Calculated properties

r²SCAN+U run on ZnCoO(PO4) (P-1, #2) finished: formation energy = -1.91 eV per atom
r²SCAN run on BiSc2O2 (I4/mmm, #139) finished: formation energy = -2.78 eV per atom
r²SCAN+rVV10 run on C4H8N2O4 (Pbca) finished: formation energy = -0.59 eV per atom
r²SCAN+U+rVV10 run on Rb2CrBrCl3 (Aea2, #41) finished: formation energy = -1.83 eV per atom
r²SCAN run on GdNiGa4 (Cmcm) finished: formation energy = -0.56 eV per atom
r²SCAN run on Rb2K3RuO6 (C2/m, #12) finished: formation energy = -1.35 eV per atom
r²SCAN run on Pd5CdP (P4/mmm, #123) finished: formation energy = -0.49 eV per atom
r²SCAN+rVV10 run on K3Mn2PaSe6 (C2/m) finished: formation energy = -1.38 eV per atom
r²SCAN+U+rVV10 run on Ti3SeBr7 (P3, #143) finished: formation energy = -1.39 eV per atom
r²SCAN run on HfTiRuRh (P4mm, #99) finished: formation energy = -0.82 eV per atom
r²SCAN run on In6SbO12 (R-3, #148) finished: formation energy = -1.69 eV per atom
r²SCAN run on La3Ni4Zn4 (Immm) finished: formation energy = -0.33 eV per atom
r²SCAN run on MgAu6Zn (P4/mmm, #123) finished: formation energy = -0.26 eV per atom
r²SCAN+rVV10 run on K2CuMgCl5 (Cmc21) finished: formation energy = -1.91 eV per atom
r²SCAN+rVV10 run on Tl2BiInCl6 (R3, #146) finished: formation energy = -1.17 eV per atom
r²SCAN run on filled skutterudite CaRu4Sb12 finished: formation energy = -0.33 eV per atom